crystal, method, remark, "defect segregation energy, E_seg, from the RhAl bulk to the boundary (negative for attraction) [eV]"
grain-boundary diffusion of the Al self-interstitial atom in CsCl-type RhAl along the Σ3 (111) symmetric [11̄0] tilt boundary, PBEsol, not checked against measurements, -6.70